Computed values

Q: What does TPSS give for tetragonal Ni2CuSn intermetallic [P4/mmm, no. 123] (remark: doubtful: it includes the strain energy of another functional's geometry)?
A: The formation energy from the elements is -0.15 eV atom⁻¹.

Task: estimate the LDA result for rhombohedral ordered CdAl0.5In1.5S4 [R-3m, no. 166] (remark: doubtful: it includes the strain energy of another functional's geometry).
Answer: formation energy from the elements -0.82 eV atom⁻¹

Q: What does GGA-PBEsol give for monoclinic lanthanum yttrium copper oxide La2YCu3O6 [C2/m, no. 12]?
A: The formation energy from the elements is -2.38 eV atom⁻¹.

Task: estimate the r²SCAN+rVV10 result for triclinic C3H3N7S3 [P-1, no. 2].
Answer: formation energy from the elements 0.28 eV atom⁻¹

Q: What does r²SCAN give for Zr2PdAg3Al2 [P3m1]?
A: The formation energy from the elements is -0.32 eV atom⁻¹.

Task: estimate the TPSS result for tetragonal magnesium lanthanum silver silicide MgLaAgSi2 [I-4m2, no. 119].
Answer: formation energy from the elements -0.48 eV atom⁻¹

Task: estimate the SevenNet-l3i5 (machine-learned potential) result for cubic CoW intermetallic [Pm-3m, no. 221] (remark: not the ground state).
Answer: formation energy from the elements 0.27 eV atom⁻¹

Task: estimate the rev-vdW-DF2 result for rhombohedral gallium bismuth nitride GaBiN [R-3m, no. 166].
Answer: formation energy from the elements -0.08 eV atom⁻¹

Task: estimate the r²SCAN result for Ti5Ir7 [P-3m1] (remark: doubtful: it includes the strain energy of another functional's geometry).
Answer: formation energy from the elements -0.62 eV atom⁻¹

Q: What does GGA-PBEsol give for cubic strontium uranium manganese oxide Sr2UMnO6 [Fm-3m, no. 225]?
A: The formation energy from the elements is -2.77 eV atom⁻¹.

Task: estimate the GGA-PBEsol result for orthorhombic lead platinum oxide PbPtO3 [Cmcm, no. 63].
Answer: formation energy from the elements -0.85 eV atom⁻¹

Q: What does r²SCAN+D3(BJ) give for triclinic rubrene (C42H28) (remark: doubtful: the cell isn't fully relaxed)?
A: The formation energy from the elements is -0.01 eV atom⁻¹.